Computed values

Crystal & Space group & Functional & Formation energy per atom [eV atom⁻¹] \\
\hline
Na2RuP & P4/nmm & DFT (r2SCAN) & -0.48 \\